Formula; System; Method; Remark; Fragmentation energy at 0 K [eV]
unimolecular decomposition of the free CF3CO cation to F + CF2CO⁺; parent molecule: trifluoroacetyl radical; ωB97M-V//ωB97X-D3(BJ); not checked against measurements; 4.58
RuOF4⁻(g) → RuOF3(g) + F⁻(g); -; ωB97M-V//ωB97X-D3(BJ); "not checked against measurements; a ground state's spin is unsure"; 3.94
gas-phase dissociation HfCl3(NEt2)⁺ → HfCl2(NEt2) + Cl⁺; -; ωB97M-V//ωB97X-D3(BJ); not checked against measurements; 10.01
gas-phase dissociation PH2(OEt)⁺ → PH(OEt) + H⁺; -; ωB97M-V//ωB97X-D3(BJ); not checked against measurements; 8.01
dissociation of Si(CF3)F2⁺ into SiF2 and CF3⁺ in the gas phase; -; ωB97M-V//ωB97X-D3(BJ); not checked against measurements; 1.44
gas-phase dissociation CuH(acac)⁻ → CuH⁻ + acac; acac: acetylacetonato; ωB97M-V//ωB97X-D3(BJ); "not checked against measurements; the double hybrid and the other functionals disagree"; 4.14
the gas-phase dissociation GeCl(OH)3⁺ → GeCl(OH)2⁺ + OH; -; ωB97M-V//ωB97X-D3(BJ); not checked against measurements; 1.26
TaH4⁻(g) → TaH3(g) + H⁻(g); -; ωB97M-V//ωB97X-D3(BJ); not checked against measurements; 3.57
gas-phase dissociation InMe(NiPr2)⁺ → In(NiPr2) + CH3⁺; -; ωB97M-V//ωB97X-D3(BJ); not checked against measurements; 4.99
the gas-phase dissociation SnF(OH)3⁺ → SnF(OH)2⁺ + OH; -; ωB97M-V//ωB97X-D3(BJ); not checked against measurements; 1.30
reaction SiHClI⁺(g) → SiHCl(g) + I⁺(g); -; ωB97M-V//ωB97X-D3(BJ); not checked against measurements; 4.54
CBrI3⁻(g) → CBrI2(g) + I⁻(g); -; ωB97M-V//ωB97X-D3(BJ); not checked against measurements; 0.56